First-principles data

Compound; Space group; System; Method; Remark; Result
β-Si3N4; P63/m; C on N's site next to interstitial O, charge +1, Cs symmetry, local vibrational mode: the highest of 2, mainly a stretch of O-C; HSE06 at r2SCAN's lattice; -; harmonic wavenumber 1775 cm-1
a-SiO2 surface at a coverage of 4.1 OH/nm²; -; "band of the Si-O stretch of OH bonded to Si (mixed with the bend of OH bonded to Si; the higher in wavenumber of 2 such; one mode per cell) at the reacting site before the step O-SiHCl2* + H2O → O-SiHCl(OH)* + HCl (earlier: SiHCl3 binds at O-H and loses Cl as HCl), simulation cell of 1.5 nm²"; r2SCAN+rVV10; "such values missed their lab check in r2SCAN+rVV10; one small patch, and a learned potential made the glass"; harmonic wavenumber 992 cm-1
(110)-oriented silicon with hydrogen surface termination outside the reaction site; -; "band of the twist of SiH2 bonded to two Si (mixed with the rock of SiH3 bonded to Si; one mode per cell) at the reacting site before the step Si2H5* → SiH* + SiH4(g) (at two bonded surface atoms (Si-Si2H5 and Si-H)), simulation cell of 1.3 nm²"; r2SCAN+rVV10; -; "harmonic wavenumber 681 cm-1; harmonic wavenumber with D in place of H 499 cm-1"
OH-covered monoclinic HfO2(-111) (2.3 terminal OH nm⁻², 2.3 bridging OH nm⁻²); -; "band of the bend of OH bonded to two Hf (the 2nd highest in wavenumber of 4 such; one mode per cell) at the reacting site after the step O-H* + WF6 → O-WF5* + HF, simulation cell of 1.3 nm²"; r2SCAN+rVV10; "such values missed their lab check in r2SCAN+rVV10; the product may have lower forms"; "harmonic wavenumber 900 cm-1; harmonic wavenumber with D in place of H 663 cm-1"
saturated AlN(10-10) with one Al–NH2 bond per topmost Al and one N–H bond per topmost N; -; "band of the rock of CH3 bonded to N (the highest in wavenumber of 3 such; 3 modes per cell) at the reacting site after the step N-H* + Hf(NMe2)4 → N-Hf(NMe2)3* + HNMe2, simulation cell of 0.9 nm²"; rev-vdW-DF2; the product may have lower forms; harmonic wavenumber (intensity-weighted mean) 1221 cm-1
clean Si0.75Ge0.25(001)-2×1; -; "band of the Si-Si stretch of SiH3 bonded to Si (mixed with the motion of the slab's own bonds; one mode per cell) at the reacting site after the step SiH4(g) → SiH3* + H* (at the two atoms of one dimer (bare Si and bare Si)), simulation cell of 2.4 nm²"; DFT (PBEsol); the product may have lower forms; harmonic wavenumber 453 cm-1
bare germanium (001) surface with a 2×1 reconstruction; -; band of the Si-Si stretch of SiH3 bonded to Si (one mode per cell) at the reacting site after the step Si2H6(g) → Si2H5* + H* (at neighbouring atoms of two dimers in one row (bare Ge and bare Ge)), simulation cell of 2.6 nm²; DFT (PBEsol); the product may have lower forms; harmonic wavenumber 420 cm-1
4H-SiC; -; N–N defect pair (N_i–N_i), 4H polytype, charge -2, Cs symmetry, local vibrational mode: the highest of 6 found about its light atoms; PBEsol at r2SCAN's lattice; further local modes may be missing; harmonic wavenumber 1229 cm-1